crystal & case & functional & remark & result \\
\hline
α-cristobalite SiO2(101) with 4.9 single silanols per nm² & band of the Si-O stretch of OH bonded to Si (mixed with the bend of OH bonded to Si; motion of the slab's own bonds; 9 modes per cell) at the reacting site before the step O-SiMe3* + AlCl3 → O-AlCl2* + SiMe3Cl (earlier: SiMe3(NMe2) binds at O-H and loses NMe2 as HNMe2), 1.6 nm² cell & PBEsol & such values missed their lab check in r2SCAN+rVV10 & harmonic vibrational frequency (intensity-weighted average) 908 cm⁻¹ \\
m-HfO$_2$ & H$_\text{i}$-La$_\text{Hf}$ pair, charge +1, C1 symmetry, local vibrational mode: the 2nd highest of 2, a bend or wag of H across its bond to O & RPBE at r2SCAN's lattice & - & ω$_{harm}$ 833 cm⁻¹ \\